With vdW-DF2, we obtain for TiCl4 on unpassivated, bare Nb(110) (molecular adsorbate, areal density 0.81 nm⁻²) a d_min(Ti_ads-Nb_surf) of 2.69 Å.